Calculated properties

Formula; System; Functional; Remark; Energy change on moving the solute from a substitutional site in bulk IrAl to the most stable segregation site [eV]
IrAl (CsCl prototype), Σ3 (112)[11̄0] symmetric tilt grain boundary, Sn on Ir site; 0.88 nm² per solute atom; r2SCAN; not checked against measurements; -1.61
Cu substituting for Ir at the metastable form of the coincidence interface of IrAl(110) with O-terminated α-quartz SiO2(0001); one solute atom per 1.27 nm², matched at 10:6 surface cells, rotated by 0°, SiO2 strained by 1.4% and -0.6%; r2SCAN; "not checked against measurements; an idealized interface, with no sites tried inside the SiO2; the partner has distorted; the clean interface may be only metastable; the host has moments that may be an artifact"; -2.21